Task: estimate the RPBE on rescaled PBEsol geometries result for the step along [010] on the (100) surface of Pt in Fm-3m (unreconstructed, one layer high, from the vicinal (301) surface with terraces 5.9 Å wide) (remark: the same calculation in r2SCAN+rVV10 missed its lab check).
Answer: formation energy per step-edge period 168 meV and ledge energy per unit length 42.1 meV/Å

Task: estimate the r²SCAN+rVV10 on rescaled PBEsol geometries result for the open [11-2] step on the (111) surface of CoSi2 (cobalt disilicide) (fluorite structure, unreconstructed, terrace ending in a whole Si-Co-Si layer, one layer high, from the vicinal (597) surface with terraces 13.2 Å wide, second lowest-energy edge termination in PBEsol at midway chemical potentials, whose least coordinated atom is Si with 5 neighbours, stoichiometric) (remark: this method missed its lab check).
Answer: formation energy per step-edge period 1812 meV and ledge energy per unit length 278.8 meV/Å

Task: estimate the r²SCAN+rVV10 on rescaled PBEsol geometries result for the [011] step on the (100) surface of Ni (nickel) in No. 225 (unreconstructed, one layer high, from the vicinal (5 -1 1) surface with terraces 6.1 Å wide) (remark: this method missed its lab check).
Answer: formation energy per step-edge period 181 meV and ledge energy per unit length 73.9 meV/Å

Q: What does DFT-PBEsol give for the [001] step on the (110) surface of Ir (iridium) in No. 225 (unreconstructed, one layer high, from the vicinal (650) surface with terraces 14.9 Å wide) (remark: the same calculation in r2SCAN+rVV10 missed its lab check; not converged with the slab's thickness or the k-mesh)?
A: The formation energy per step-edge period is 306 meV and the ledge energy per unit length is 79.9 meV/Å.

Q: What does r²SCAN+rVV10 on rescaled PBEsol geometries give for the [01-1]-oriented step edge, as found on vicinal surfaces inclined toward (111), on the (211) face of W (tungsten) in No. 229 (unreconstructed, one layer high, from the vicinal (322) surface with terraces 9.1 Å wide) (remark: this method missed its lab check; not converged with the slab's thickness or the k-mesh; run without spin, though a magnetic state lies lower; depends on the convention for the terraces' area, here their perpendicular projection)?
A: The formation energy per step-edge period is 459 meV and the ledge energy per unit length is 102.4 meV/Å.

Task: estimate the RPBE on rescaled PBEsol geometries result for the [1-11] step on the (110) surface of WSi2 (tungsten disilicide) (C11b structure, unreconstructed, one layer high, from the vicinal (4 3 -1) surface with terraces 13.7 Å wide, second lowest-energy edge termination in PBEsol at midway chemical potentials, whose least coordinated atom is Si with 5 neighbours, with 1 more Si atom per period than the crystal and its terraces would have) (remark: the same calculation in r2SCAN+rVV10 missed its lab check).
Answer: step-edge formation energy per repeat (Δμ at the centre of the window between the elemental limits) 425 meV, ledge energy per unit length at the centre of the chemical potential window set by the pure elements 93.1 meV/Å, formation energy per step period at the chemical potential of elemental tungsten 656 meV and formation energy per step period at the chemical potential of elemental silicon 194 meV